Simulation summary

1. Nb8Ir [I4/mmm]: PET-OMAD-S (machine-learned potential) (remark: without LO-TO splitting) highest phonon wavenumber at q = 0 (without LO–TO splitting) 215 1/cm
2. MgSc2SnO6 [P-3m1]: DFT-PBEsol (remark: without LO-TO splitting) highest phonon wavenumber at q = 0 (without LO–TO splitting) 790 1/cm
3. vanadium tin oxide V2SnO6 [P-31m, No. 162]: SevenNet-l3i5 (machine-learned potential) (remark: without LO-TO splitting) highest phonon wavenumber at q = 0 (without LO–TO splitting) 668 1/cm
4. Zr2Ge [P-62m]: PET-OMAD-S (machine-learned potential) (remark: without LO-TO splitting) highest phonon wavenumber at q = 0 (without LO–TO splitting) 278 1/cm
5. intermetallic BaNi2Ga2 [I4/mmm, No. 139]: PET-OMat-S (machine-learned potential) (remark: without LO-TO splitting) highest phonon wavenumber at q = 0 (without LO–TO splitting) 191 1/cm
6. intermetallic SrRh2Zn [R-3m, No. 166]: PET-MAD-S 1.6 (machine-learned potential) (remark: without LO-TO splitting) highest phonon wavenumber at q = 0 (without LO–TO splitting) 247 1/cm
7. Li2TeF6 [P-31m, No. 162]: DFT-r2SCAN (remark: without LO-TO splitting) highest phonon wavenumber at q = 0 (without LO–TO splitting) 522 1/cm
8. Hf2CrRh [P4/mmm]: DFT-PBEsol (remark: without LO-TO splitting) highest phonon wavenumber at q = 0 (without LO–TO splitting) 244 1/cm
9. CsClF [I4/mmm]: PET-MAD-S 1.6+D3(BJ) (machine-learned potential) (remark: without LO-TO splitting) highest phonon wavenumber at q = 0 (without LO–TO splitting) 430 1/cm
10. intermetallic Sr2CaAu2 [P4/mbm, No. 127]: MACE-MPA-0 (machine-learned potential) (remark: without LO-TO splitting) highest phonon wavenumber at q = 0 (without LO–TO splitting) 134 1/cm
11. Ga2InP2Sb [Imm2, No. 44]: DFT-PBEsol (remark: without LO-TO splitting) highest phonon wavenumber at q = 0 (without LO–TO splitting) 328 1/cm
12. IrCo3Ni [R3m]: DFT-PBEsol (remark: without LO-TO splitting) highest phonon wavenumber at q = 0 (without LO–TO splitting) 281 1/cm
13. intermetallic La2PdGa [P4/mmm, No. 123]: DFT-PBEsol (remark: without LO-TO splitting) highest phonon wavenumber at q = 0 (without LO–TO splitting) 118 1/cm
14. TaTi2O6 [P-31m]: SevenNet-0 (machine-learned potential) (remark: without LO-TO splitting) highest phonon wavenumber at q = 0 (without LO–TO splitting) 722 1/cm
15. Co2SrGeN [Cmcm, No. 63]: PET-OMat-S (machine-learned potential) (remark: without LO-TO splitting) highest phonon wavenumber at q = 0 (without LO–TO splitting) 826 1/cm
16. intermetallic BaIrRhCu [R3m, No. 160]: PET-OMat-S (machine-learned potential) (remark: without LO-TO splitting) highest phonon wavenumber at q = 0 (without LO–TO splitting) 203 1/cm
17. intermetallic Hf5TaRu6 [Immm, No. 71]: PET-MAD-S 1.6 (machine-learned potential) (remark: without LO-TO splitting) highest phonon wavenumber at q = 0 (without LO–TO splitting) 207 1/cm
18. zirconium zinc sulfide Zr4Zn2S [C2/m, No. 12]: PET-OMat-S (machine-learned potential) (remark: without LO-TO splitting) highest phonon wavenumber at q = 0 (without LO–TO splitting) 392 1/cm
19. Ga5NP3As [R3m]: PET-OMAD-S+D3(BJ) (machine-learned potential) (remark: without LO-TO splitting) highest phonon wavenumber at q = 0 (without LO–TO splitting) 583 1/cm
20. intermetallic LaCuIn [P-62m, No. 189]: MACE-MPA-0 (machine-learned potential) (remark: without LO-TO splitting) highest phonon wavenumber at q = 0 (without LO–TO splitting) 137 1/cm
21. Hf2SSe3 [P2/m, No. 10]: rVV10 (remark: without LO-TO splitting) highest phonon wavenumber at q = 0 (without LO–TO splitting) 281 1/cm
22. molybdenum cobalt nickel silicide MoCoNi2Si5 [I-4m2, No. 119]: PET-OMat-S (machine-learned potential) (remark: without LO-TO splitting) highest phonon wavenumber at q = 0 (without LO–TO splitting) 393 1/cm
23. Sc6Te2Se [C2/m, No. 12]: DFT-PBEsol (remark: without LO-TO splitting) highest phonon wavenumber at q = 0 (without LO–TO splitting) 296 1/cm
24. titanium cobalt arsenide TiCoAs [Pnma, No. 62]: SevenNet-l3i5 (machine-learned potential) (remark: without LO-TO splitting) highest phonon wavenumber at q = 0 (without LO–TO splitting) 271 1/cm
25. intermetallic AuCu3 [Pmmm, No. 47]: EAM (force field) (remark: without LO-TO splitting) highest phonon wavenumber at q = 0 (without LO–TO splitting) 243 1/cm
26. Sn4TiS8Se2 [C2/m, No. 12]: PET-OMAD-S+D3(BJ) (machine-learned potential) (remark: without LO-TO splitting) highest phonon wavenumber at q = 0 (without LO–TO splitting) 331 1/cm
27. intermetallic PdAgZn2 [P4/mmm, No. 123]: DFT-PBEsol (remark: without LO-TO splitting) highest phonon wavenumber at q = 0 (without LO–TO splitting) 196 1/cm
28. BaSrCdAs2 [Cmc21]: PET-OMat-S (machine-learned potential) (remark: without LO-TO splitting) highest phonon wavenumber at q = 0 (without LO–TO splitting) 166 1/cm
29. intermetallic LaPtPdIn [R3m, No. 160]: PET-OMat-S (machine-learned potential) (remark: without LO-TO splitting) highest phonon wavenumber at q = 0 (without LO–TO splitting) 164 1/cm
30. Y4AgIn [P4/mmm]: PET-OMat-S (machine-learned potential) (remark: without LO-TO splitting) highest phonon wavenumber at q = 0 (without LO–TO splitting) 136 1/cm
31. hafnium niobium titanium oxide HfNb2TiO8 [Cmm2, No. 35]: MACE-MPA-0 (machine-learned potential) (remark: without LO-TO splitting) highest phonon wavenumber at q = 0 (without LO–TO splitting) 608 1/cm
32. La5Se4S [I4/mmm, No. 139]: DFT-PBEsol (remark: without LO-TO splitting) highest phonon wavenumber at q = 0 (without LO–TO splitting) 263 1/cm